Simulation summary

## clean Al(111) single-crystal surface, ordered monolayer of the thiol C6H6S (R-SH → RS* + ½ H2, R = phenyl), 3.63 molecules per nm², 1 per cell
r²SCAN+rVV10 on rev-vdW-DF2 geometries results
remark: not checked against measurements
work function of the uncoated surface: 4.17 eV

## clean Ir(111) single-crystal surface, ordered monolayer of the carboxylic acid C11H5F17O2 (R-COOH → RCOO* + ½ H2, R = 1H,1H,2H,2H-perfluorodecyl), 2.62 molecules per nm², 1 per cell
rev-vdW-DF2 results
remark: not checked against measurements
work function of the uncoated surface: 5.79 eV